Computed values

At the AM05+SOC level, tetragonal Co2PtNi (space group #139) (-2% (100) biaxial strain) shows a calculated band gap of 0.00 eV.

At the HLE17 level, Na2Au2Se3S (space group Amm2) shows a calculated band gap of 0.80 eV.

According to HSE06, monoclinic K2GeBr4 (space group #12) (constrained to the K2SnBr4 lattice) has a calculated band gap of 3.08 eV.

At the LDA level, orthorhombic potassium bisulfide (space group #63) shows a calculated band gap of 2.78 eV.

When unstrained AgAlTe2 (chalcopyrite, I-42d) is measured, the band gap is 2.27 eV (300 K). According to HSE06, rhombohedral silver aluminum ditelluride (space group #166) (constrained to the InAlTe2 lattice) has a calculated band gap of 0.00 eV.

At the TASK level, SrCuTeF (space group P4/nmm) (+1.2% uniaxial strain along [100]) shows a calculated band gap of 2.21 eV.

According to OFR2, orthorhombic CrNi2 (space group #71) (constrained to the MoNi2 lattice) has a calculated band gap of 0.00 eV.

According to LDA, HfPb2GeO8 (space group Imm2) has a calculated band gap of 0.25 eV.